| Crystal | Symmetry | Theory | Compression modulus [GPa] |
|---|---|---|---|
| Cu3TaTeSe3 | R3m | r²SCAN | 37 |